Compound, Symmetry, Case, Method, Work function [eV]
AuInSb, P3m1, "(11-20) surface, 10.1 Å film", DFT (LDA), 4.58
NbMo3(110), "Fm-3m, #225", 8.9 Å thick film, DFT-PBEsol, 4.60
La3GaSi, P21/m, "(010) surface, 9.7 Å film", HSEsol+SOC, 3.20
TaPd(110), "P4/nmm, #129", 4.6 Å thick film, MGGAC, 4.36